Compound, Symmetry, System, Method, Remark, Energy of formation [eV]
TiNbPdZn, #99, "neutral O in an interstitial position, 32-atom simulation cell, with respect to the elemental phases", DFT-HSE06, doubtful: it includes the strain energy of another functional's geometry, -4.37
Sn3Si7, #44, "neutral Sn vacancy (site 1 of 3), 30-atom host supercell, Sn-rich regime", DFT-PBEsol, -, 0.08
SrNi2Ge, P63/mmc, "neutral Ni-on-Ge antisite, 32-atom cell, from the pure elements", DFT (LDA), doubtful: it includes the strain energy of another functional's geometry, 1.78
FeRhNi6, P4/mmm, "neutral Fe vacancy, 32-atom cell, from the pure elements", r2SCAN+rVV10, doubtful: it includes the strain energy of another functional's geometry, 2.05
Pt2Pd4B, #70, "neutral Pd vacancy, 28-atom simulation cell, with respect to the elemental phases", DFT-HSE06, doubtful: it includes the strain energy of another functional's geometry, 1.44
In4GaAsSb4, R3m, "neutral As interstitial, 30-atom cell, from the pure elements", DFT (LDA), doubtful: it includes the strain energy of another functional's geometry, 1.75
CdZn6O7, #5, "neutral O vacancy (site 3 of 4), 28-atom simulation cell, with respect to the elemental phases", r2SCAN+D4, -, 4.22
Ca6AuAg, I4/mmm, "neutral Ca vacancy (13-fold site), 32-atom cell, from the pure elements", DFT-PBEsol, doubtful: it relaxed to a cell whose proportions differ from the given one's by over 8%, 1.45
Mg2Cd3Te5, #8, "neutral Te vacancy (site 2 of 5), 30-atom simulation cell, with respect to the elemental phases", DFT-PBEsol, -, 3.00
Mg3Zr, #123, "neutral H in an interstitial position, 32-atom host supercell, Zr-rich regime", DFT-HSE06, doubtful: it includes the strain energy of another functional's geometry, -0.80
HfZr3P4, #156, "neutral P vacancy (site 3 of 4), 32-atom simulation cell, with respect to the elemental phases", DFT-r2SCAN, -, 4.12
TiCu6Al6, #12, "neutral Cu antisite on the Al site (site 1 of 3), 26-atom simulation cell, with respect to the elemental phases", DFT-r2SCAN, -, 0.70
HfRh4Ga3, #123, "neutral Ga vacancy (site 3 of 3), 32-atom simulation cell, with respect to the elemental phases", r2SCAN+SOC, -, 1.41
MnPt8, #139, "neutral C in an interstitial position, 27-atom host supercell, Mn-rich regime", DFT-PBEsol, -, 2.12
LaRhGa, #129, "neutral La vacancy, 24-atom simulation cell, with respect to the elemental phases", DFT-HSE06, doubtful: it includes the strain energy of another functional's geometry, 3.14
antiperovskite Co3PdN, -, "neutral Pd vacancy, 40-atom simulation cell, with respect to the elemental phases", mBEEF, doubtful: it includes the strain energy of another functional's geometry, 1.16
TaWSe3Te, Imm2, "neutral W vacancy, 24-atom cell, from the pure elements", r2SCAN+rVV10, -, 3.11
Mg15Si, #187, "neutral Mg vacancy (site 4 of 5), 48-atom host supercell, Si-rich regime", DFT-r2SCAN, -, 0.67
Ca2CrTaO6, #12, "neutral Ca vacancy, 40-atom simulation cell, with respect to the elemental phases", DFT-r2SCAN, not the ground state, 7.20
Sc2SnAs, #166, "neutral Sc antisite on the As site, 28-atom simulation cell, with respect to the elemental phases", DFT-HSE06, doubtful: it includes the strain energy of another functional's geometry, 6.33
Pt4SSe7, #156, "neutral Se vacancy (site 4 of 7), 36-atom simulation cell, with respect to the elemental phases", rVV10, -, 1.67
La3Ga3Al, #2, "neutral Al vacancy, 28-atom simulation cell, with respect to the elemental phases", DFT-PBEsol, -, 1.73
Mo6PtNi, #123, "neutral Mo antisite on the Pt site, 32-atom simulation cell, with respect to the elemental phases", AM05, doubtful: it includes the strain energy of another functional's geometry, 2.29
Sn7SiGe8, #8, "neutral Ge vacancy (site 8 of 8), 48-atom simulation cell, with respect to the elemental phases", DFT-PBEsol, doubtful: a label or description may not fit the structure that was computed, 0.11
LaRhPdSbAs, #129, "neutral C in an interstitial position, 30-atom simulation cell, with respect to the elemental phases", DFT-HSE06, doubtful: it includes the strain energy of another functional's geometry, 3.39
CsVS2O8, #147, "neutral O vacancy (2-fold site), 36-atom simulation cell, with respect to the elemental phases", DFT-PBEsol, -, 2.93
Zr4V2C3N3, #156, "neutral N vacancy (next to 6 V), 36-atom simulation cell, with respect to the elemental phases", DFT (LDA), doubtful: it includes the strain energy of another functional's geometry, 1.14
Ti4Cr2C3N3, #156, "neutral Cr antisite on the Ti site (site 4 of 4), 48-atom simulation cell, with respect to the elemental phases", r2SCAN+rVV10, -, 2.65
MgSn5, #189, "neutral Sn vacancy (next to 2 Mg and 10 Sn), 36-atom host supercell, Mg-rich regime", DFT-PBEsol, -, 0.51
Mg2Tl, P31m, "neutral Tl vacancy (site 2 of 2), 54-atom cell, Mg-rich", DFT-HSE06, doubtful: it includes the strain energy of another functional's geometry, 0.88
Hf5IrGa2, #69, "neutral Ga vacancy, 32-atom simulation cell, with respect to the elemental phases", PET-OMat-S (machine-learned potential), -, 1.99
AgIn4SbSe8, R3m, "neutral Se vacancy (next to 1 Ag and 3 In), 28-atom cell, from the pure elements", DFT-HSE06, doubtful: it includes the strain energy of another functional's geometry, 2.65